Computed values

Task: estimate the DFT-r2SCAN result for RuCo2Cu intermetallic [I-4m2].
Answer: lattice constant a 3.656 Å, lattice parameter c 7.230 Å, density 9.706 g cm⁻³, nearest-neighbor distance averaged over all atoms 2.571 Å and minimum nearest-neighbour distance 2.571 Å

Task: estimate the DFT-r2SCAN result for Au2Ag intermetallic [I4/mmm].
Answer: lattice constant a 2.882 Å and lattice parameter c 12.59 Å

Task: estimate the DFT-r2SCAN result for Bi substituting for Nb (site 1 of 2) in HfTaNb4N6 [P-6m2] (6.25% Bi).
Answer: lattice constant a 3.011 Å, lattice parameter c 16.81 Å, average bond length at the dopant site (6 nearest neighbors) 2.398 Å and per-atom volume change ΔV/V0 1.959 %

Task: estimate the DFT-r2SCAN result for Cr substituting for Ti in rhombohedral BaTiO3 [R3m] (7.14% Cr).
Answer: lattice constant a 5.672 Å, lattice parameter c 6.980 Å, average bond length at the dopant site (6 nearest neighbors) 1.983 Å and per-atom volume change ΔV/V0 -0.502 %

Task: estimate the DFT-r2SCAN result for a substitutional B impurity at the N site (BN) in zirconium zinc nitride Zr2ZnN [P63/mmc] (x_B = 12.5%).
Answer: lattice constant a 3.290 Å, lattice parameter c 14.10 Å, average bond length at the dopant site (6 nearest neighbors) 2.320 Å and per-atom volume change ΔV/V0 1.371 %

Q: What does DFT-r2SCAN give for a substitutional Pb impurity at the In site (PbIn) in InSbF6 [C2/m] (1/4 substitution) (remark: doubtful: the cells may differ in a second way, such as a distortion that only some of them made, so their differences needn't come from the stated change)?
A: The lattice constant a is 9.732 Å, the unit-cell parameter b is 6.350 Å, the lattice parameter c is 5.548 Å and the per-atom volume change ΔV/V0 is 0.692 %.

Q: What does DFT-r2SCAN give for LaScHfPt2 [F222]?
A: The lattice constant a is 6.460 Å, the unit-cell parameter b is 6.463 Å, the lattice parameter c is 10.97 Å, the density is 10.91 g cm⁻³, the nearest-neighbor distance averaged over all atoms is 2.839 Å and the mean interatomic distance between hafnium and its 4 nearest neighbouring atoms is 2.684 Å.

Q: What does r2SCAN+D3(BJ) give for a substitutional Bi impurity at the S site (BiS) (site 3 of 4) in niobium molybdenum rhenium sulfide Nb2MoReS8 [Imm2] (1/16 substitution)?
A: The lattice constant a is 3.263 Å, the unit-cell parameter b is 25.23 Å, the lattice parameter c is 5.565 Å, the average bond length at the dopant site (3 nearest neighbors) is 2.994 Å and the per-atom volume change ΔV/V0 is 3.615 %.

Task: estimate the DFT-r2SCAN result for VMnFeAl intermetallic [F-43m] (remark: doubtful).
Answer: lattice constant a 5.732 Å, density 6.656 g cm⁻³, nearest-neighbor distance averaged over all atoms 2.482 Å and minimum nearest-neighbour distance 2.482 Å

Task: estimate the DFT-r2SCAN result for a substitutional Al impurity at the Sn site (AlSn) in orthorhombic SrSnO3 [Pnma] (1/8 substitution).
Answer: lattice constant a 5.681 Å, unit-cell parameter b 8.036 Å, lattice parameter c 5.696 Å, average bond length at the dopant site (6 nearest neighbors) 1.948 Å and per-atom volume change ΔV/V0 -1.916 %

Q: What does r2SCAN+D3(BJ) give for Cl substituting for Se (site 2 of 2) in NbW3S6Se2 [P3m1] (1 in 8)?
A: The lattice constant a is 3.235 Å, the lattice parameter c is 24.92 Å, the average bond length at the dopant site (3 nearest neighbors) is 2.508 Å and the per-atom volume change ΔV/V0 is -0.581 %.

Q: What does DFT-r2SCAN give for a substitutional Mo impurity at the Al site (MoAl) in D03-ordered Fe3Al (1/8 substitution) (remark: doubtful)?
A: The lattice constant a is 5.790 Å, the average bond length at the dopant site (8 nearest neighbors) is 2.493 Å and the per-atom volume change ΔV/V0 is 0.627 %.